r2SCAN-L predicts that A15 Cr3Rh (-1% isotropic strain within the (001) plane) has a density of states within about 0.2 eV of the Fermi energy of 1.627 states/eV per atom, a strain energy E_s of 3.759 meV/atom and a ⟨σ_∥⟩ (tension positive) of -5.018 GPa.